r²SCAN on r²SCAN+rVV10 geometries gives a Ti atom (bonded to 4 Cl, and to O of the surface) of intact adsorbed TiCl4 on TiO2(001) (anatase, hydroxylated, terminal OH at 4.7 nm⁻²) (surface coverage 0.78 nm⁻²) (remark: the real surface's full reconstruction is left out; a bond of the surface opens) an atoms-in-molecules (AIM) charge on Ti in the ground state of 2.09 e.